Simulation summary

We ran ωB97M-V//r2SCAN+rVV10 on the reaction O-H* + In(acac)3 → O-In(acac)2* + Hacac (first ligand exchange) on hydroxylated bixbyite In2O3(111) surface with a bridging OH density of 3.4 nm⁻² (1.78 nm² cell) (remark: r2SCAN+rVV10 missed its lab check on barriers; crowded by its periodic images) and found that its activation barrier (from the adsorbed state) is 0.59 eV, its transition-state energy (relative to the separated reactants) is -1.55 eV and its reverse barrier (from the adsorbed products) is 0.17 eV.

We ran r2SCAN on r2SCAN+rVV10 geometries on the reaction Si-O + H2O → Si-OH + H-O of one molecule with one Si-O bond in SiO2 (amorphous, low density) (at the bond with the lowest transition state found) (remark: barely checked against measurements; the glass is a bond-switching model; probably about 0.2 eV too low, to judge by coupled cluster on molecules) and found that its activation barrier (from the molecule's lowest state beside the bond) is 0.95 eV.

When the reaction GeCl2(g) → GeCl2* (addition to dangling bonds; the Ge atom bridges the two sites) at two neighbouring rebonded atoms at a step's foot (bare Si and bare Si) on otherwise H-terminated Si(001)-(2×1) with rebonded SB steps (4.73 nm² cell) is calculated with RPBE//r2SCAN+rVV10 (remark: r2SCAN+rVV10 missed its lab check on barriers; no saddle was found; other bonds change too), the activation barrier (from the adsorbed state) is 0.51 eV.

When the reaction SiMe3(NMe2) → C5H14NSi* + H* (by C-H scission, on the surface's metal atoms; SiMe3(NMe2) = (dimethylamino)trimethylsilane) on bare tetragonal W2N(001), of the β-Mo2N type (1.46 nm² cell) is calculated with RPBE//r2SCAN+rVV10 (remark: r2SCAN+rVV10 missed its lab check on barriers; a structure isn't fully relaxed; its electronic state is in doubt; the slab has a lower form), the activation barrier (from the adsorbed state) is 0.73 eV and the transition-state energy (relative to the separated reactants) is 1.18 eV.

We ran RPBE//r2SCAN+rVV10 on the etch step *HfBr + HBr(g) → *HfBr-Br + H (on 1 O) (HBr splitting its H-Br bond; once the site has reacted with 1 HBr) on bare amorphous HfO2 surface (1.19 nm² cell) (remark: not checked against measurements; a barrierless path may exist; a lower path may exist; one patch of a glass that a learned potential made) and found that its activation barrier (from the adsorbed state) is 0.79 eV and its transition-state energy (relative to the separated reactants) is 0.70 eV.

When the reaction C3H8Cl2NSi* + H* → C3H9Cl2NSi at a full inhibitor layer of trichloro(propyl)silane (bound by Si(nPr)Cl3 + H* → SiC3H7Cl2* + HCl; 2.6 per nm²) on amorphous Si3N4 with 4.3 NH2 and 4.3 NH per nm² (1.16 nm² cell) is calculated with rev-vdW-DF2//r2SCAN+rVV10 (remark: r2SCAN+rVV10 missed its lab check on layers' densities and losses; its edge-sharing tetrahedra may be unusually reactive; one patch of a glass that a learned potential made; the slab has a lower form), the activation barrier is 2.57 eV.

When the reaction Ge-H* + InMe3 → Ge-InMe2* + CH4 (ligand exchange on a hydrogen-ended surface) on Ge(100)-2×1 with both atoms of every dimer capped by a single H (1.28 nm² cell) is calculated with ωB97M-V//r2SCAN+rVV10 with a CCSD(T) cluster correction (remark: not checked against measurements), the activation barrier (from the adsorbed state) is 1.11 eV, the transition-state energy (relative to the separated reactants) is 0.49 eV, the reverse barrier (from the adsorbed products) is 2.12 eV and the overall barrier (largest rise from any state to a later one, desorption included) is 1.11 eV.

We ran RPBE//r2SCAN+rVV10 on the reaction Ru(PhEt)(Et-chd) → Ru(PhEt)* + Et-chd* (Ru(PhEt)(Et-chd) = (1-ethyl-1,4-cyclohexadiene)(ethylbenzene)ruthenium) on clean (110) facet of W (1.13 nm² cell) (remark: r2SCAN+rVV10 missed its lab check on barriers; crowded by its periodic images; from a constrained structure, not a true saddle; the adsorbed molecule has a nearly broken bond) and found that its activation barrier (from the adsorbed state) is 0.38 eV.

When the reaction Al-O + NH3 → Al-NH2 + H-O of one molecule with one Al-O bond in amorphous Zr2Al2O7 (at one 1.78 Å bond picked as typical, with the attacked Al bonded to 5 O, and the leaving O to 2 Al and 1 Zr at angles of 95° and 136° to the bond) is calculated with PBE0-D3(BJ) on r2SCAN+rVV10 geometries (remark: barely checked against measurements; a learned potential made the glass; other bonds change too; probably about 0.2 eV too low, to judge by coupled cluster on molecules; the search is unsure in glasses with a metal; the attacked bond doesn't fully break), the activation barrier (from the molecule's lowest state beside the bond) is 1.05 eV.

When the reaction HfCp(OMe)3 → Hf(OMe)3* + C5H5* (HfCp(OMe)3 = (cyclopentadienyl)trimethoxohafnium) on clean (111) facet of Cu (0.88 nm² cell) is calculated with RPBE//r2SCAN+rVV10 (remark: r2SCAN+rVV10 missed its lab check on barriers; crowded by its periodic images), the activation barrier (from the adsorbed state) is 1.12 eV and the transition-state energy (relative to the separated reactants) is 2.40 eV.

We ran r2SCAN+rVV10 on the etch step H(g) → H (on its neighbour Ge), with the surface's Ge-Ge parted (the first reaction of H• near the Si-Ge back bond of (*Ge)(*Si)SiH2; once the site has reacted with 1 H2) on Si0.5Ge0.5(100)-2×1 capped with one H per dimer atom (at a site where one Ge atom starts bonded to Si at 2.39, Ge at 2.43, Ge at 2.44, Ge at 2.45 Å, 1.22 nm² cell) (remark: this method missed its lab check on barriers; another bond may react more easily; no saddle was found; one random arrangement of the alloy; semilocal DFT tends to lower or remove radicals' barriers) and found that its activation barrier (from the start of the path) is 0.00 eV.

We ran ωB97M-V//r2SCAN+rVV10 on the etch step *TiCl2 + *O + HF(g) + HF(g) → *TiCl2-F + *O-H + HF(g) (HF splitting its H-F bond over TiCl2 and O, with a second HF as the proton's relay) on Cl-terminated rutile TiO2(110) with terminal and bridging chlorine coverages of 2.6 and 2.6 nm⁻², respectively (at a site where one Ti atom starts bonded to O at 1.83, O at 1.84, O at 1.96, O at 2.01, Cl at 2.47, Cl at 2.50 Å, 1.15 nm² cell) (remark: not checked against measurements; a barrierless path may exist; a higher saddle may lie on the way; includes the strain of a crowded layer; sensitive to the slab's thickness; the barrier may be largely the molecule's release from another site; the saddle covers only a later part of the step) and found that its activation barrier (from the adsorbed state) is 1.68 eV and its transition-state energy (relative to the separated reactants) is -0.10 eV.

We ran RPBE//r2SCAN+rVV10 on the ligand transfer F* + Hhfac → hfac* + HF, which hands hfac to a top Zn atom (originally bonded to 4 F and 1 O) on fluorinated wurtzite ZnO(10-10), with 11.9 F per nm² (1.34 nm² cell) (remark: r2SCAN+rVV10 missed its lab check on barriers; a lower path may exist; the saddle may be that of another motion; the surface is metastable, as it has a lower form) and found that its activation barrier (from the adsorbed state) is -0.04 eV, its transition-state energy (relative to the separated reactants) is 0.63 eV, its reverse barrier (from the adsorbed products) is -0.34 eV and its overall barrier (largest rise from any state to a later one, desorption included) is 0.97 eV.

We ran PBE0-D3(BJ) on r2SCAN+rVV10 geometries on the reaction C=C + HF → C(F)-CH of one molecule with one C=C bond in hydrogenated amorphous carbon (a-C:H, 36 at.% H, C96H54 cell) (at the bond with the lowest transition state found) (remark: barely checked against measurements; the glass is a bond-switching model; probably about 0.2 eV too low, to judge by coupled cluster on molecules) and found that its activation barrier (from the molecule's lowest state beside the bond) is 1.12 eV.

We ran HSE06-D3(BJ)//r2SCAN+rVV10 on the reaction GeH4(g) → GeH3* + H* (dissociative adsorption; GeH3 goes to the Si atom and H to the As atom) at the two atoms of one dimer (bare Si and bare As) on clean silicon (001) surface with a 2×1 reconstruction (2.36 nm² cell) (remark: r2SCAN+rVV10 missed its lab check on barriers; a lower path may exist; its electronic state is in doubt) and found that its activation barrier (from the adsorbed state) is 0.80 eV, its transition-state energy (relative to the separated reactants) is 0.71 eV and its overall barrier (largest rise from any state to a later one) is 0.80 eV.

We ran HSE06-D3(BJ)//r2SCAN+rVV10 on the etch step *AsH + HF(g) → F (on 2 Ga) + *AsH-H (HF splitting its H-F bond) on GaAs(100)-(2×2), ending in As dimers with one H each (1.28 nm² cell) (remark: not checked against measurements) and found that its activation barrier (from the adsorbed state) is 1.05 eV, its transition-state energy (relative to the separated reactants) is 0.77 eV and its reverse barrier is 0.69 eV.

We ran ωB97M-V//r2SCAN+rVV10 on the ligand transfer O* + Hhfac → O-H* + hfac*, which hands hfac to a top Sn atom (originally bonded to 5 O) on (110)-oriented rutile SnO2 with a bare surface (1.29 nm² cell) (remark: not checked against measurements; a lower path may exist; sensitive to the slab's thickness) and found that its activation barrier (from the adsorbed state) is 0.10 eV, its transition-state energy (relative to the separated reactants) is -1.72 eV, its reverse barrier is 1.69 eV and its overall barrier (largest rise from any state to a later one) is 0.10 eV.

When the reaction O-H* + Ru(EtCp)2 → O-Ru(EtCp)* + EtCpH (Ru(EtCp)2 = bis(ethylcyclopentadienyl)ruthenium) on amorphous Al2O3 film surface with an areal OH density of 7.2/nm² (1.11 nm² cell) is calculated with optB88-vdW//r2SCAN+rVV10 (remark: r2SCAN+rVV10 missed its lab check on barriers; includes a surface proton's move; one patch of a glass that a learned potential made; the slab has a lower form), the activation barrier (from the adsorbed state) is 1.88 eV.